| crystal | space group | system | method | remark | result |
|---|---|---|---|---|---|
| Mg₂SnSiN₄ | C2 | pressurized to 16 GPa | DFT-PBE | - | electron band mass 0.29 m_e |
| GeTiO3 | P4mm | - | DFT-PBEsol | without LO-TO splitting | ω_max(Γ) 815 cm⁻¹ |
| Ag₃Cl₂F | I4/mmm | - | MS2 | - | V/N 19.2 Å3/atom |
| YAlO₃ | R32 | ε_[1-100] = +1.2%, uniaxial | MACE-MPA-0 (machine-learned potential) | - | softest optical mode frequency at q = 0 (negative if unstable) 127.0 cm⁻¹ |